Computed values

1. monoclinic HfO₂, interstitial titanium, net spin 0 μB at charge 0 and 1 μB at charge -1: hybrid DFT (HSE06) (remark: the spin is unsure; a lower electronic state was found; such energies were too low in their lab check) vertical electron photoionization energy of the defect in charge state -1 1.41 eV